DFT results

formula; system; functional; remark; Δlog₁₀(uptake rate) at 400 °C (bare Ge minus SiO₂); Δlog₁₀(uptake rate) at 500 °C (bare Ge minus SiO₂); Δlog₁₀(uptake rate) at 600 °C (bare Ge minus SiO₂)
Ge(100) (bare, buckled dimers, p(2×2)) vs. SiO₂ (amorphous, 4.1 OH nm⁻²); initial uptake of GeCl4 with no inhibitor, precursor at 10 Pa; transition-state theory on optB88-vdW//r2SCAN+rVV10 (no better than guessing on published processes); "r2SCAN+rVV10 missed its lab check on sticking probabilities; first steps on ideal surfaces, not a film's selectivity; one patch of a glass that a learned potential made; the reference surface relaxed to a lower form; the slab has a lower form; this approach missed its lab check on selectivity; uptake on SiO2 may be too high"; 5.2; 4.6; 4.0